[HSE06] CuSr2PAs in Cmc21: calculated energy gap = 0.00 eV
[HSE06] rubidium gold cadmium sulfide RbAuCdS2 in Pcca, neutral S vacancy (V_S), 40-atom cell: calculated maximum gap around the Fermi energy = 2.689 eV, calculated gap between the highest occupied and lowest unoccupied levels = 2.689 eV; vs experimental value: undoped RbAuCdS2 (orthorhombic): band gap = 2.81 eV
[CAM-B3LYP] lead tin sulfide Pb3Sn2S5 in Immm, neutral Pb vacancy (V_Pb) (site 2 of 2), 30-atom cell: calculated maximum gap around the Fermi energy = 3.523 eV, calculated gap between the highest occupied and lowest unoccupied levels = 3.523 eV
[MS-PBEl] hafnium zirconium gold nitride Hf2ZrAuN in P4/mmm: D(E) averaged from about 0.4 eV below to about 0.4 eV above E_F = 0.565 states/eV per atom, mixing enthalpy with respect to Pm-3m Hf3AuN and Pm-3m Zr3AuN = 0.414 meV per atom
[r2SCAN] Ta-W-Fe compound Ta3W2Fe in P4/mmm, neutral Fe-on-Ta antisite (Fe_Ta) (8-fold site), 24-atom cell: D(E) averaged from about 0.4 eV below to about 0.4 eV above E_F = 0.669 states/eV per atom, spin polarization near the Fermi level = 28.36 %, net spin magnetic moment per cell = 4.779 μB, largest local spin magnetic moment μ_spin = 2.428 μB
[MS-B86bl] magnesium platinum phosphide Mg2Pt5P2 in P4/mmm: formation energy per atom = -0.70 eV per atom
[rMS-RPBEl] RhCaGeSi2 in I4mm, neutral Ca vacancy (V_Ca), 25-atom cell, from the pure elements (remark: doubtful: it includes the strain energy of another functional's geometry): defect formation energy = 3.29 eV
[HSE06] barium hafnium tungsten nitride BaHfWN4 in P21/m, (100) surface, 10.8 Å film: ⟨d_NN⟩ = 1.979 Å, extent of the slab's atomic coordinates along the surface normal = 10.15 Å, minimum interatomic distance = 1.802 Å
[MACE-MPA-0 (machine-learned potential)] barium bismuth oxide Ba4Bi2O in P21/m, neutral Ba vacancy (V_Ba) (site 2 of 3), 28-atom cell, from the pure elements (remark: doubtful: the cell, or its vacuum, may be too small for this result): defect formation energy = 2.61 eV
[HSE12] YLaBC2 in I4mm: D(E) averaged from about 0.2 eV below to about 0.2 eV above E_F = 0.235 states/eV per atom
[r2SCAN] Cd2Mg2S3Se in R3m, neutral S vacancy (V_S) (site 1 of 3), 32-atom cell, from the pure elements: defect formation energy = 4.00 eV
[DD-r2SCANH] strontium magnesium titanium oxide SrMg2Ti2O7 in Imm2, neutral Mg-on-Ti antisite (Mg_Ti), 24-atom cell: calculated maximum gap around the Fermi energy = 1.743 eV, calculated gap between the highest occupied and lowest unoccupied levels = 0.000 eV, net spin magnetic moment per cell = 2 μB, largest local spin magnetic moment μ_spin = 0.795 μB
[BEEF-vdW] Zr-Ni-Zn compound Zr2NiZn3, (10-10) slab, about 9 Å thick (on the ordered crystal's own axes) (remark: doubtful): WF = 3.86 eV
[HISS] K3OBr in P4/mbm, (101) surface, 10.6 Å film: E_vac − E_VBM = 2.58 eV
[N12] Mg-La-Pt compound Mg2LaPt2 in I4/mmm: D(E) averaged from about 0.2 eV below to about 0.2 eV above E_F = 0.472 states/eV per atom
[r2SCAN+D3(BJ)] NbZrNO3 in P21, neutral N vacancy (V_N), 24-atom cell, from the pure elements (remark: doubtful: it includes the strain energy of another functional's geometry): defect formation energy = 3.29 eV
[BEEF-vdW] Ta2CN(11-20) slab in P-6m2, 6.0 Å film (remark: doubtful: it includes the strain energy of another functional's geometry): surface energy = 2.92 J/m^2
[HSE06] Y6Al2C in Fm-3m, (111) surface, 5.5 Å film (remark: doubtful: it includes the strain energy of another functional's geometry): surface energy = 1.08 J/m^2
[HSE06] Co-Ni-Sn compound CoNi2Sn4 in C2/m, (001) surface, 5.0 Å film (remark: doubtful: it includes the strain energy of another functional's geometry): surface energy = 0.90 J/m^2
[PET-OMat-S (machine-learned potential)] titanium manganese telluride TiMnTe4 in P-3m1, Te-site Sb (Sb_Te) (next to 3 Ti), 1 in 16 (remark: doubtful: it includes the strain energy of another functional's geometry): ΔE_sub = 1.08 eV
[rVV10] Y4Ni2Si3Ge in Cm (remark: doubtful: it includes the strain energy of another functional's geometry): mixing enthalpy with respect to C2/m Y2NiSi2 and C2/m Y2NiGe2 = 2.987 meV per atom
[PBEsol] Ru-Cu-Al compound Ru2CuAl3, (010) slab, about 12 Å thick ({110} on the underlying cubic axes), with Co for the outermost Ru: WF = 4.73 eV
[HSE12] strontium cobalt niobium oxide Sr2CoNbO6 in Fm-3m: calculated maximum gap around the Fermi energy = 4.245 eV, calculated gap between the highest occupied and lowest unoccupied levels = 4.245 eV
[r2SCAN] Ba-Pt-Cu compound Ba3Pt7Cu2 in R-3m, neutral Ba vacancy (V_Ba) (20-fold site), 36-atom cell: average outward relaxation of the first-neighbor shell around the defect = -0.063 Å, largest displacement of a host atom = 0.279 Å
[HSEsol] Ge2Si3(110) slab in C2/c, 14.0 Å film, hydrogen-capped: calculated lowest direct bandgap = 2.271 eV
[BEEF-vdW] ScClI2 in C2/m (remark: doubtful): effective mass of electrons = 1.63 m₀
[r2SCANh] Zn2Cl3Br in Pmm2, Cl-site Se (Se_Cl) (site 3 of 3), 1 in 12: calculated gap between the highest occupied and lowest unoccupied levels = 2.131 eV, net spin magnetic moment per cell = 1 μB, largest local spin magnetic moment μ_spin = 0.579 μB
[vdW-DF2] Zr-Ni-In-Ga compound Zr2Ni4InGa in P-3m1, (10-10) surface, 7.2 Å film: D(E) averaged from about 0.2 eV below to about 0.2 eV above E_F = 0.753 states/eV per atom
[HISS+SOC] Nb2WSi2 in P4/mbm, (100) surface, 9.8 Å film: calculated energy gap = 0.00 eV
[HSE06] titanium antimonide Ti3Sb in I4/mcm, (101) surface, 11.6 Å film: WF = 3.65 eV
[r2SCAN] titanium gallium carbide Ti6Ga2C in Fm-3m, (111) surface, 18.7 Å film: D(E) averaged from about 0.2 eV below to about 0.2 eV above E_F = 0.829 states/eV per atom, spin polarization near the Fermi level = -28.86 %, largest local spin magnetic moment μ_spin = 0.860 μB
[HSE06] scandium nickel gallium germanide Sc3NiGa3Ge2 in P31m, Ge-site Si (Si_Ge), 1 in 6: D(E) averaged from about 0.4 eV below to about 0.4 eV above E_F = 0.379 states/eV per atom